First-principles data

1. TaAu in P4/nmm, #129, uniaxially strained by +2.4% along [100]: HSE06 hybrid DFT volume 17.6 Å³ per atom